DFT results

Crystal & Symmetry & Functional & Shear modulus μ [GPa] & Young's modulus of elasticity [GPa] & Poisson coefficient & D$_{calc}$ [g/cm3] & Modulus of hydrostatic compression [GPa] & Universal anisotropy \\
\hline
TaZrCrO$_6$ & No. 102 & r²SCAN+U & 106 & 275 & 0.30 & 6.72 & 222 & 1.5 \\
Lu-123 (Cu$_3$LuBa$_2$O$_7$) & - & r2SCAN & 65.3 & 167 & 0.28 & 7.35 & 120 & 0.60 \\
TaMnS$_4$ & No. 10 & r²SCAN+rVV10 & 19.6 & 49.8 & 0.27 & 5.04 & 30.7 & 6.0 \\
Rh$_2$Sc$_3$Y$_2$ & No. 12 & r2SCAN & 26.6 & 70.7 & 0.33 & 5.35 & 68.5 & 0.48 \\